When Ni₃Pd₃InSn intermetallic [Pmm2] is calculated with AM05, the total magnetic moment per atom is 0.18 μB/atom. We ran PBEsol on Fe₅Ni intermetallic [Cmmm] (uniaxially strained by -1% along [100]) and found that its total magnetic moment per atom is 1.93 μB/atom. We ran r2SCAN on MoFe₂Al intermetallic [Fm3̄m] (remark: doubtful: the cell isn't fully relaxed) and found that its total magnetic moment per atom is 0.67 μB/atom. When potassium vanadium oxide (K₂V₉O₁₉) [C2/m] is calculated with r2SCAN, the total magnetic moment per atom is 0.30 μB/atom. When NiFe₅Pt₂ intermetallic [Cmmm] is calculated with WC, the total magnetic moment per atom is 1.93 μB/atom. When MnSrCO₂ [Pmmm] (uniaxially strained by +1% along [100]) is calculated with r2SCAN, the total magnetic moment per atom is 0.00 μB/atom. We ran PBEsol on a 2D slab of VNBr (lattice parameters set to NbNBr values) and found that its total magnetic moment per atom is 0.33 μB/atom. When mercury manganese oxide (Hg₂Mn₃O₈) [C2/m] is calculated with PBE0, the total magnetic moment per atom is 0.69 μB/atom. We ran r2SCAN on Li2MnF4 [P4322] and found that its total magnetic moment per atom is 0.00 μB/atom. When Fe₆CoPt intermetallic [P4/mmm] (+1.6% biaxial (100) strain at constant perpendicular cell length) is calculated with PW91, the total magnetic moment per atom is 2.27 μB/atom. When CaEuZn3Ge6 [Cmcm] is calculated with PBE+U, the total magnetic moment per atom is 0.00 μB/atom. We ran PBE on ilmenite-type TiCoO₃ ((101̄0) biaxial strain, ε = -1.5%) and found that its total magnetic moment per atom is 0.60 μB/atom. When VLiSSe [Cm] is calculated with TPSS, the total magnetic moment per atom is 0.00 μB/atom. We ran LDA+U on bismuth iron aluminum oxide (Bi₂FeAlO₆) [R3̄] ((0001) biaxial strain, ε = +1%) and found that its total magnetic moment per atom is 0.50 μB/atom. We ran PBEsol on scandium cobalt boride (ScCo₃B₂) [P6/mmm] (lattice parameters set to ErCo₃B₂ values) and found that its total magnetic moment per atom is 0.00 μB/atom. When hafnium vanadium selenide (HfVSe₄) [Cmmm] is calculated with PBEsol, the total magnetic moment per atom is 0.18 μB/atom. We ran r2SCAN+rVV10 on rubidium osmium carbide (RbOs₂C₆) [Fd3̄m] (lattice parameters set to RbOs₂O₆ values) (remark: doubtful: the cell isn't fully relaxed) and found that its total magnetic moment per atom is 0.00 μB/atom. When potassium titanium hafnium oxide (KTiHf₂O₆) [Fm3̄m] is calculated with PBE, the total magnetic moment per atom is 0.10 μB/atom. When Fe₂PtNi₂ intermetallic [Cm] ((001) biaxial strain, ε = +3%) is calculated with PBE, the total magnetic moment per atom is 1.44 μB/atom. When L11 CoPt [R-3m] (spins ferromagnetic) is calculated with RPBE, the total magnetic moment per atom is 1.06 μB/atom. Experimentally, CoPt (CuAu type, P4/mmm) has a saturation moment per atom of 1 μB (0 K, ordered state). When manganese vanadium oxide (MnVO₄) [Pmn2₁] is calculated with PBE, the total magnetic moment per atom is 0.67 μB/atom. We ran PBEsol on hafnium cobalt nickel germanide (HfCo₅NiGe₆) [Cmm2] (uniaxially strained by +1.5% along [100]) and found that its total magnetic moment per atom is 0.04 μB/atom. When Tl₂Cr₃Se₆O₁₈ [P1] is calculated with r2SCAN, the total magnetic moment per atom is 0.14 μB/atom. We ran PBEsol on CdMnO2 [R-3m] (-1.2% biaxial strain in the (0001) plane) and found that its total magnetic moment per atom is 1.24 μB/atom.